Task: estimate the r2SCAN+D3(BJ) result for GaIn3Te2SeS in Cm.
Answer: shortest distance from Te to its first shell of neighbours 2.664 Å and longest distance from Te to its first shell of neighbours 2.836 Å

Task: estimate the HSE12s result for HfGe in Cmcm (remark: doubtful).
Answer: mean Fermi velocity 4.837 10⁵ m/s